Compound, Case, Functional, Remark, Binding energy of the two layers [J/m²]
InSe, "2D sheet, bilayer, parallel stacking, Se over Se", PBE+D3(BJ), -, 0.184
Bi2S3, "sheet, two layers, parallel, S over S", rev-vdW-DF2, -, 0.163
GaTe, "sheet, two layers, turned 180°, Te over Ga", PBE+D3, -, 0.256
VPO3, "2D sheet, 2L, θ = 180°, O atop O", DFT-LDA, doubtful: it includes the strain energy of another functional's geometry, -1.427
WS2, "2D sheet, bilayer, 180° twist, S above a hollow site", PBE+D3(BJ), -, 0.488
InGaSe2, "sheet, two layers, turned 180°, Se over Se", PET-MAD-S 1.6+D3(BJ) (machine-learned potential), -, 0.170
CaCl2, "2D sheet, 2L, θ = 180°, Cl atop Cl", PET-OMAD-S+D3(BJ) (machine-learned potential), -, 0.157
ZrS2, "2D sheet, untwisted bilayer, S over a subsurface S site of the other layer", MACE-MPA-0+D3(BJ) (machine-learned potential), -, 0.428